One helium atom captured by a single vacancy in Pd in No. 225 (nearest neighbors of He: 12 Pd) was studied in r2SCAN (remark: run without spin, though r2SCAN would give the crystal moments), where its lowest of the three local vibrational mode energies of He (host atoms fixed) equals 44 meV, its He vibrational energy ħω (middle of three modes, frozen host lattice) equals 44 meV and its highest vibrational mode energy ħω of He (host atoms fixed) equals 44 meV.